First-principles data

formula, space group, system, method, remark, result
Hg3Cd4S5Se2, Cm, "P-on-S substitution (site 4 of 5), 1/15 substitution", MS-B86bl, doubtful: it includes the strain energy of another functional's geometry, energy of substitution 1.32 eV
(100)-oriented Hg2Cd2MgSe5 surface, I-4m2, film thickness 8.6 Å, rSCAN, doubtful: it includes the strain energy of another functional's geometry, surface energy σ 0.30 J/m²
PdRh2Si2, P4/mbm, "neutral Si-on-Rh antisite defect, 30-atom supercell, referenced to the pure elements", r2SCAN meta-GGA, doubtful: it includes the strain energy of another functional's geometry, formation enthalpy 3.23 eV
(110)-oriented Cd2SPo surface, I-42d, film thickness 6.7 Å, HSE06 hybrid DFT, -, computed smallest valence-to-conduction band gap at the same k-point 1.966 eV
HgPd5As, P4/mmm, "neutral native Hg interstitial, 28-atom supercell, referenced to the pure elements", r2SCAN meta-GGA, doubtful, formation enthalpy 1.73 eV
ZnCu14Ge, Amm2, "neutral Cu-site vacancy (site 2 of 7), 48-atom supercell, referenced to the pure elements", DFT-LDA, doubtful: it includes the strain energy of another functional's geometry, formation enthalpy 1.41 eV
HfScTe4, P2/m, "nanosheet, layer count 3", r2SCAN+D3(BJ), -, "near-Fermi-level density of states (DOS, window half-width ≈ 0.2 eV) 0.346 states/eV per atom"
RuNiCaGe2, I-4m2, "neutral Ni-on-Ge antisite defect, 25-atom supercell, referenced to the pure elements", DFT (PBEsol), -, formation enthalpy 1.70 eV
Pt4Sr3Ge2, C2/m, -, PET-MAD-S 1.6 (machine-learned potential), -, minimum optical phonon frequency ω_min at the Γ point (imaginary modes negative) 50.85 cm^-1
ZrIrAs, P-6m2, -, PET-MAD-S 1.6 (machine-learned potential), -, c44 79.32 GPa; VRH Poisson's ratio 0.344; longitudinal wave speed cL in a polycrystal 4.807 km/s; polycrystalline shear wave velocity 2.344 km/s; Debye characteristic temperature from elastic data 305.8 K
VMg2O4, Fd-3m, -, DFT (PBEsol), -, "near-Fermi-level density of states (DOS, window half-width ≈ 0.4 eV) 0.370 states/eV per atom; electron spin polarization in an energy window around EF 99.85 %; largest single-site spin moment (m_max) 0.807 μ_B"
CuInSnTe3Se, P1, -, HSE06 hybrid DFT, -, calculated density 5.668 g/cm³; avg. NN distance rNN 2.581 Å; lattice constant a 6.038 Å; unit-cell edge length b 6.049 Å; cell length c 7.384 Å; Te–neighbour distance averaged over the 3 closest atoms 2.736 Å